tetragonal AuGa2IrSr [P4/nmm] by r2SCAN (remark: metallic, and in good metals electrons carry most of the heat) -> B/G ratio 4.73, longitudinal sound velocity 3.56 km s⁻¹, shear wave velocity 1.44 km s⁻¹, mean sound speed 1.64 km s⁻¹, θD 179 K, theoretical minimum κL 0.48 W/(m·K)
orthorhombic BaGaLaO4 [P212121] by r2SCAN -> B/G ratio 2.18, longitudinal sound velocity 5.22 km s⁻¹, shear wave velocity 2.78 km s⁻¹, mean sound speed 3.11 km s⁻¹, θD 372 K, theoretical minimum κL 0.97 W/(m·K)
rhombohedral ordered Ga0.5Al0.5BO3 [R-3] by r2SCAN -> B/G ratio 1.65, longitudinal sound velocity 9.61 km s⁻¹, shear wave velocity 5.56 km s⁻¹, mean sound speed 6.17 km s⁻¹, θD 910 K, theoretical minimum κL 2.8 W/(m·K)
GdAl2Si2 [P-3m1] by r2SCAN (remark: metallic, and in good metals electrons carry most of the heat) -> B/G ratio 1.83, longitudinal sound velocity 5.66 km s⁻¹, shear wave velocity 3.18 km s⁻¹, mean sound speed 3.54 km s⁻¹, θD 387 K, theoretical minimum κL 0.90 W/(m·K)
orthorhombic C2ReU [Pnma] by r2SCAN (remark: metallic, and in good metals electrons carry most of the heat) -> B/G ratio 1.92, longitudinal sound velocity 5.59 km s⁻¹, shear wave velocity 3.10 km s⁻¹, mean sound speed 3.45 km s⁻¹, θD 445 K, theoretical minimum κL 1.2 W/(m·K)
tetragonal AlGaV [I4/mmm] by r2SCAN (remark: metallic, and in good metals electrons carry most of the heat) -> B/G ratio 2.26, longitudinal sound velocity 6.08 km s⁻¹, shear wave velocity 3.21 km s⁻¹, mean sound speed 3.59 km s⁻¹, θD 431 K, theoretical minimum κL 1.1 W/(m·K)
triclinic C11H11NOS2 [P-1] by r2SCAN+rVV10 -> B/G ratio 2.21, longitudinal sound velocity 3.67 km s⁻¹, shear wave velocity 1.95 km s⁻¹, mean sound speed 2.18 km s⁻¹, θD 300 K, theoretical minimum κL 0.90 W/(m·K)
orthorhombic LaS3Y [Pnma] by r2SCAN -> B/G ratio 2.15, longitudinal sound velocity 5.32 km s⁻¹, shear wave velocity 2.85 km s⁻¹, mean sound speed 3.18 km s⁻¹, θD 331 K, theoretical minimum κL 0.75 W/(m·K)